Crystal, Space group, Case, Method, Formation energy with the Fermi level at midgap [eV]
BaPd(SO₄)₂, C2/m, "yttrium-on-barium substitution (Y_Ba), optimal growth conditions for forming the defect", r²SCAN with HSE06 band edges, 1.41